First-principles data

compound; symmetry; system; functional; result
LiMoPO; Pmma; +1.2% biaxial strain in the (100) plane; OFR2; "mean density of states in a window of roughly ±0.2 eV centred on EF 0.635 states/eV per atom; elastic strain energy 2.273 meV per atom; mean in-plane stress (negative in compression) 2.030 GPa"
Co3CuTaTi; No. 160; uniaxially strained by +2.4% along [0001], zero transverse strain; MS-B86bl; mean density of states in a window of roughly ±0.2 eV centred on EF 1.175 states/eV per atom
PtRhV2; No. 65; -; TPSS; "mean density of states in a window of roughly ±0.2 eV centred on EF 0.901 states/eV per atom; mean magnitude of the group velocity on the Fermi surface 4.066 10⁵ m/s"
Co2NiRu3; No. 38; +4.5% (100) biaxial strain, out-of-plane dimension fixed; DFT-PBEsol; "mean density of states in a window of roughly ±0.2 eV centred on EF 1.341 states/eV per atom; spin polarisation of the electronic states near the Fermi level -8.31 %; largest on-site spin moment 1.431 μB; elastic strain energy 84.97 meV per atom; mean in-plane stress (negative in compression) 22.69 GPa"
Co2CrGe; No. 123; +1.6% (110) biaxial strain, out-of-plane dimension fixed; OFR2; "mean density of states in a window of roughly ±0.2 eV centred on EF 0.452 states/eV per atom; mean magnitude of the group velocity on the Fermi surface 2.626 10⁵ m/s; spin polarisation of the electronic states near the Fermi level 93.59 %; largest on-site spin moment 2.226 μB"
AgPbZr; No. 139; -; SCAN; mean density of states in a window of roughly ±0.2 eV centred on EF 0.317 states/eV per atom
Ag2BaSbZn; No. 44; -; rev-vdW-DF2; mean density of states in a window of roughly ±0.2 eV centred on EF 0.334 states/eV per atom
S4Ta2Te2W; No. 156; -; HSE06+D3(BJ); mean density of states in a window of roughly ±0.2 eV centred on EF 0.514 states/eV per atom
BaPd5; No. 191; with the lattice vectors of BaAu5; LDA (VWN); mean density of states in a window of roughly ±0.2 eV centred on EF 1.152 states/eV per atom
IrPt5Cu4; P4/mmm; -; DFT (LDA); mean density of states in a window of roughly ±0.2 eV centred on EF 1.067 states/eV per atom
Cr3Si-type AlNb3; -; -; SG4; mean density of states in a window of roughly ±0.2 eV centred on EF 1.541 states/eV per atom
Cu5NiZn2; No. 47; -; DFT-PBEsol; mean density of states in a window of roughly ±0.2 eV centred on EF 0.369 states/eV per atom
AuRu5; No. 123; with the lattice vectors of Pt5Au; DFT (LDA); mean density of states in a window of roughly ±0.2 eV centred on EF 1.204 states/eV per atom
CoNiP4W2; No. 164; under 3 GPa; v2-sregTM; mean density of states in a window of roughly ±0.2 eV centred on EF 0.315 states/eV per atom
Cu2Te; No. 129; -; r²SCAN+rVV10+SOC; "mean density of states in a window of roughly ±0.2 eV centred on EF 0.236 states/eV per atom; total-energy difference E − E_C2/m 96.34 meV per atom"
MoRh2TaTi2; No. 99; -; BLYP; mean density of states in a window of roughly ±0.2 eV centred on EF 1.009 states/eV per atom